Computed values

formula	symmetry	method	remark	formation energy from the elements [eV atom⁻¹]
K2Ge2F4ICl	Pm	LDA	doubtful: it includes the strain energy of another functional's geometry	-2.13